Compound  Space group  Theory  Computed smallest valence-to-conduction band separation at the same k-point [eV]  Computed E$_g$^SOC [eV]  Computed min. direct gap (incl. SOC) [eV]
ScKFr$_2$Cl$_6$  Fm-3m  r2SCAN+rVV10  4.55  4.52  4.55